DFT results

Ni6Ga2N (Fm-3m) was studied in DFT-r2SCAN, where its formation enthalpy equals -0.25 eV/atom.
Sc₃Au₂CuZn₃ (No. 189) was studied in DFT-PBEsol, where its formation enthalpy equals -0.56 eV/atom.
Within TPSS, AgAuCd4Ga2O8 (C2) (remark: doubtful: it includes the strain energy of another functional's geometry) is found to have a formation enthalpy of -0.98 eV/atom.
Within PET-OMAD-S (machine-learned potential), V₄InC₂Sb (No. 187) is found to have a formation enthalpy of -0.40 eV/atom.
Within DFT-PBEsol, Cd₄PbSn₃S₈ (No. 25) is found to have a formation enthalpy of -0.50 eV/atom.
MgHgZn₆S₄Te₄ (No. 6) was studied in SevenNet-l3i5 (machine-learned potential), where its formation enthalpy equals -0.55 eV/atom.
Within DFT-HSE06, Rh₂NiGa₃ (No. 123) (remark: doubtful: it includes the strain energy of another functional's geometry) is found to have a formation enthalpy of -0.74 eV/atom.
Within SCAN+rVV10, CsRb4Br5 (I4/mmm) (remark: doubtful: it includes the strain energy of another functional's geometry) is found to have a formation enthalpy of -2.11 eV/atom.
Within PET-OMat-S (machine-learned potential), CaMg5ZnCu (Imm2) is found to have a formation enthalpy of -0.09 eV/atom.
Within OFR2, Fe2Co4SiGe3 (Pmm2) (remark: doubtful: it includes the strain energy of another functional's geometry) is found to have a formation enthalpy of -0.22 eV/atom.
HfTiIrAl₈ (No. 139) was studied in TM (remark: doubtful: it includes the strain energy of another functional's geometry), where its formation enthalpy equals -0.45 eV/atom.
Hf₄Mn₂FeCo₅ (No. 12) was studied in DFT-HSE06 (remark: doubtful: it includes the strain energy of another functional's geometry), where its formation enthalpy equals -0.06 eV/atom.
Within DFT-HSE06, La5CoAu2 (Pbam) (remark: doubtful: it includes the strain energy of another functional's geometry) is found to have a formation enthalpy of -0.41 eV/atom.
Within DFT-PBEsol, LaYGeSe (No. 160) is found to have a formation enthalpy of -1.44 eV/atom.
AgCuZnGeTe₄ (No. 82) was studied in DFT-r2SCAN, where its formation enthalpy equals -0.21 eV/atom.
Within MS0, PdNi₂Al₃ (No. 123) (remark: doubtful: it includes the strain energy of another functional's geometry) is found to have a formation enthalpy of -0.80 eV/atom.
Within MACE-MPA-0 (machine-learned potential), Y₂OI₂ (No. 12) (remark: doubtful: it includes the strain energy of another functional's geometry) is found to have a formation enthalpy of -2.09 eV/atom.
Within DFT-PBEsol, TaWNb₂Si₄P₄ (No. 107) is found to have a formation enthalpy of -0.65 eV/atom.
Hf₄GaAsN₂ (No. 187) was studied in DFT-r2SCAN, where its formation enthalpy equals -1.29 eV/atom.
ZrSnS2Te2 (Pm) was studied in MACE-MPA-0 (machine-learned potential) (remark: doubtful: it includes the strain energy of another functional's geometry), where its formation enthalpy equals -0.70 eV/atom.
IrPt₂Sn₄ (No. 166) was studied in DFT-r2SCAN, where its formation enthalpy equals -0.42 eV/atom.
Within DFT-r2SCAN, ScPd₅Ag₂ (No. 139) is found to have a formation enthalpy of -0.48 eV/atom.
IrBiSb (P21/c) was studied in SevenNet-0 (machine-learned potential), where its formation enthalpy equals -0.22 eV/atom.
Cu₄Au₄In (No. 8) was studied in BLYP (remark: doubtful: it includes the strain energy of another functional's geometry), where its formation enthalpy equals 0.08 eV/atom.